Computed values

[r²SCAN+rVV10] Hf0.5Zr0.5O2 in the polar orthorhombic phase (space group Pca2_1, No. 29) with uncompensated V_O on 3.12% of O sites, zero stress, single Hf16Zr16O62 SQS, single domain, axis 1 ∥ long axis, axis 3 ∥ P (fluorite reference) (remark: not checked against measurements): d33 = -3.9 pm/V, d31 = -1.6 pm/V, d32 = -2.3 pm/V, d15 = -2.2 pm/V, d24 = 7.3 pm/V, substrate-clamped piezoelectric response d33,f along c = -5.22 pm/V
[PBEsol] Mg-Si co-doped wurtzite GaN with 16.7% Mg and 16.7% Si on the cation sites, no applied stress, one SQS realization with cell contents Ga32Mg8Si8N48, uniformly poled (one domain) (remark: the same calculation in r2SCAN+rVV10 missed its lab check): d33 = 3.7 pm/V, d31 = -1.8 pm/V, d15 = -3.5 pm/V, substrate-clamped piezoelectric response d33,f along c = 2.67 pm/V
[r2SCAN] Mg-Zr co-doped wurtzite Al0.75Sc0.25N with 8.33% Mg and 8.33% Zr on the cation sites, no applied stress, one SQS realization with cell contents Al28Sc12Zr4Mg4N48, uniformly poled (one domain) (remark: the same calculation in r2SCAN+rVV10 missed its lab check): d33 = 26.4 pm/V, d31 = -9.5 pm/V, d15 = -2.5 pm/V, substrate-clamped piezoelectric response d33,f along c = 13.63 pm/V
[LDA] wurtzite Al0.67Sc0.33N with hafnium substituted on 12.5% of cation sites and a compensating cation-vacancy concentration of 4.17% of cation sites, no applied stress, one SQS realization with cell contents Al24Sc16Hf6N48, uniformly poled (one domain) (remark: the same calculation in r2SCAN+rVV10 missed its lab check; functionals disagree widely): d33 = 99.9 pm/V, substrate-clamped piezoelectric response d33,f along c = 31.26 pm/V
[LDA] polar orthorhombic (Pca21) Hf0.5Zr0.5O2 with S on 3.12% of the anion sites, zero stress, single Hf16Zr16O62S2 SQS, single domain, axis 1 ∥ long axis, axis 3 ∥ P (fluorite reference) (remark: not checked against measurements): d33 = -3.7 pm/V, d31 = -0.4 pm/V, d32 = -2.5 pm/V, d15 = -1.6 pm/V, d24 = 9.1 pm/V, substrate-clamped piezoelectric response d33,f along c = -4.77 pm/V
[r²SCAN+rVV10] polar orthorhombic (Pca2_1) Hf0.5Zr0.5O2, La on 3.12% of cation sites, Al on 3.12% of cation sites, compensating O vacancies on 1.56% of O sites, zero stress, single Hf15Zr15LaAlO63 SQS, single domain, axis 1 ∥ long axis, axis 3 ∥ P (fluorite reference) (remark: not checked against measurements): d33 = -3.3 pm/V, d31 = -1.7 pm/V, d32 = -3.2 pm/V, d15 = -2.2 pm/V, d24 = 6.0 pm/V, substrate-clamped piezoelectric response d33,f along c = -4.85 pm/V
[r²SCAN+rVV10] Li-Ta co-doped wurtzite AlN with 12.5% Li and 12.5% Ta on the cation sites, no applied stress, one SQS realization with cell contents Al36Li6Ta6N48, uniformly poled (one domain) (remark: this method missed its lab check; the gap is narrow, which makes responses unsure): d33 = 15.7 pm/V, d31 = -5.5 pm/V, d15 = -2.1 pm/V, substrate-clamped piezoelectric response d33,f along c = 9.71 pm/V
[r2SCAN] Sc-substituted wurtzite GaN (41.7% of all cation sites) with neighboring c-plane cation layers filled one by one, fully relaxed Ga28Sc20N48 supercell, single-domain (remark: the same calculation in r2SCAN+rVV10 missed its lab check): d33 = 6.3 pm/V, d31 = -2.7 pm/V, d15 = -5.0 pm/V, substrate-clamped piezoelectric response d33,f along c = 3.89 pm/V